First-principles data

| Crystal | Case | Functional | Remark | Result |
|---|---|---|---|---|
| amorphous indium zinc oxide with an atomic In:Zn ratio of 1:2 | metal atom (of those within 4 Å) whose 1s level changes most at an O vacancy (charge +2) | LAK ΔSCF on r²SCAN geometries | not checked against measurements; a learned potential made the glass; without the cell's charged background, about 0.2 eV higher per unit of positive charge; some sites include a lasting rearrangement of the glass | Zn 2p core-level shift (CLS) averaged over 22 Zn sites and referenced to the mean Zn binding energy in the defect-free film 0.68 eV; min. ΔBE(Zn 2p) (22 Zn sites, vs. mean Zn BE of the defect-free film) -0.18 eV; Eb(Zn 2p, highest of 22 Zn sites) − Eb(Zn 2p, defect-free film mean) 1.26 eV; mean Zn 2p core-level binding-energy shift over the 15 sites bonded to 3 O (relative to the Zn mean in the defect-free film) 0.86 eV; mean Zn 2p core-level binding-energy shift over the 7 sites bonded to 4 O (relative to the Zn mean in the defect-free film) 0.29 eV |
| low-density a-InGaZnO₄ model with ρ = 4.75 g·cm⁻³ | nearest metal to an H on metal at an O vacancy holding one H (charge -1; with two electrons trapped on metals) | HSE06 ΔSCF on r²SCAN geometries | not checked against measurements; a learned potential made the glass; without the cell's charged background, about 0.2 eV higher per unit of positive charge; some sites may ionize in a larger cell; most sites are probably less stable than at charge +1 | Zn 2p core-level shift (CLS) averaged over 5 Zn sites and referenced to the mean Zn binding energy in the defect-free film -0.18 eV; min. ΔBE(Zn 2p) (5 Zn sites, vs. mean Zn BE of the defect-free film) -0.84 eV; Eb(Zn 2p, highest of 5 Zn sites) − Eb(Zn 2p, defect-free film mean) 0.30 eV |